r2SCAN meta-GGA predicts that an O atom (bonded to 1 In, 1 Ga and 1 Zn; 2.86 Å from the defect) at interstitial H (charge -1; as H on metal; nearest metals Zn at 1.7 Å, Zn at 1.8 Å, In at 3.1 Å, In at 3.4 Å and Zn at 3.7 Å) in reduced-density amorphous InGaZnO4 (ρ = 5.24 g cm⁻³) (remark: not checked against measurements; a learned potential made the glass; the structure isn't a minimum in HSE06; usually not the lowest form at this charge; includes a lasting rearrangement of the glass; without the cell's charged background, about 0.2 eV higher per unit of positive charge; with the core hole its sign may differ) has an initial-state O 1s binding-energy shift (relative to its element's mean in the defect-free film) of -0.36 eV and an initial-state O 1s binding-energy shift (relative to the same atom without the defect) of -0.19 eV.

r2SCAN meta-GGA predicts that an O atom (bonded to 4 Zn; 3.83 Å from the defect) at interstitial H (charge -1; as a hydroxyl; nearest metals Zn at 2.2 Å, Zn at 2.3 Å, Zn at 2.4 Å, Zn at 2.6 Å and In at 2.8 Å) in amorphous In-Zn oxide (In:Zn = 1:3) (remark: not checked against measurements; a learned potential made the glass; it may ionize in a larger cell; metals trap two of the electrons, and in HSE06 such forms are almost never as stable as charge +1; without the cell's charged background, about 0.2 eV higher per unit of positive charge; with the core hole its sign may differ) has an initial-state O 1s binding-energy shift (relative to its element's mean in the defect-free film) of -0.06 eV and an initial-state O 1s binding-energy shift (relative to the same atom without the defect) of 0.02 eV.